Calculated properties

Task: estimate the DFT (PBE) result for HfNb2V3N6 (P3m1) (+2% uniaxial strain along [11-20], other dimensions held).
Answer: mean distance to the nearest neighbour 2.136 Å, shortest distance from Hf to its first shell of neighbours 2.220 Å and longest distance from Hf to its first shell of neighbours 2.250 Å

Q: What does DFT (PBEsol) give for the lanthanum yttrium scandium oxide LaYSc₂O₆ (I-42m, tetragonal) (+1.5% biaxial strain in the (110) plane, other dimensions held)?
A: The mean distance to the nearest neighbour is 2.136 Å, the shortest distance from O to its first shell of neighbours is 2.032 Å and the longest distance from O to its first shell of neighbours is 2.106 Å.

Task: estimate the DFT (PBEsol) result for δ-AuSn (P63/mmc) (+2% uniaxial strain along [11-20]) (remark: doubtful).
Answer: energy relative to the unstrained cell 0.570 meV/atom

Q: What does r2SCAN meta-GGA give for the scandium lanthanum aluminum oxide ScLa₂AlO₆ (R3, rhombohedral)?
A: The formation energy is -3.45 eV/atom.

Q: What does DFT (PBE) give for cubic perovskite barium titanate (started as Pmmm)?
A: The energy relative to the Pm-3m structure is 0.00 meV/atom, the Poisson's ratio (Hill average) is 0.231, the longitudinal speed of sound in a polycrystal is 7.188 km/s, the transverse speed of sound in a polycrystal is 4.250 km/s and the elastic Debye temperature is 594.8 K.
Experiment gives BaTiO3 (P4mm) a Poisson's ratio of 0.3 (ceramic, approximate value), a longitudinal speed of sound of 5.47 km/s (thickness mode of piezoelectric plate) and a transverse speed of sound of 3160 m/s (298 K, poled ceramic, constant D (piezoelectrically stiffened)).

Q: What does DFT-LDA give for Sc₂O₂Se (I-4m2, tetragonal)?
A: The lowest optical phonon at the zone centre (negative if imaginary) is 70.62 cm⁻¹.

Q: What does DFT (PBEsol) give for orthorhombic sodium tetrafluoroborate?
A: The theoretical smallest direct gap is 8.186 eV.

Task: estimate the MACE-MPA-0 (machine-learned potential) result for the Co-Cu-Ni compound CoCuNi (P3m1, trigonal).
Answer: shear modulus (Hill average) 80.05 GPa, Young's modulus (Hill average) 207.9 GPa, elastic constant C11 303.8 GPa, elastic constant C12 122.8 GPa, elastic constant C13 90.76 GPa and elastic constant C33 333.1 GPa

Task: estimate the DFT (PBE) result for Hf₂CN (P4/mmm, tetragonal) (-1.6% biaxial strain in the (001) plane).
Answer: density of states within about 0.2 eV of the Fermi level 0.220 states/eV per atom, mean Fermi velocity 8.998 10⁵ m/s and mean in-plane stress, positive in tension -10.96 GPa

Task: estimate the PET-OMat-S (machine-learned potential) result for a 2D sheet of Sb₂Te₃ (antimony telluride) (+1.6% uniaxial strain along a shortest lattice vector, other dimensions held).
Answer: lowest optical phonon at the zone centre (negative if imaginary) 44.29 cm⁻¹

Q: What does PET-OMAD-S (machine-learned potential) give for NiAs-type PtSb (-2% biaxial strain in the (11-20) plane) (remark: without LO-TO splitting)?
A: The highest zone-center phonon frequency is 206 cm-1.

Q: What does revPBE give for MgCr4O8 (F-43m) (no spin) (remark: doubtful: it includes the strain energy of another functional's geometry)?
A: The energy relative to the ferromagnetic start is 602.6 meV per Cr atom.

Task: estimate the HSE06@PBE result for CsP₄F₁₃ (I-4, tetragonal).
Answer: theoretical band gap 6.19 eV

Q: What does PET-OMat-S (machine-learned potential) give for the Fe-Ni compound Fe₂Ni (P-3m1, trigonal) (+1.5% biaxial strain in the (10-10) plane)?
A: The volume is 11.6 Å³/atom.

Task: estimate the PET-MAD-S 1.6 (machine-learned potential) result for Ba₂Hf₂P₃F₃ (P-6m2, hexagonal).
Answer: volume 23.3 Å³/atom

Task: estimate the DFT (PBEsol) result for B2CS (R3m) (at 3 GPa).
Answer: lattice constant a 2.883 Å, density 3.117 g/cm³, mean distance to the nearest neighbour 1.679 Å, shortest distance from S to its first shell of neighbours 1.887 Å, longest distance from S to its first shell of neighbours 1.887 Å and change in volume -2.049 %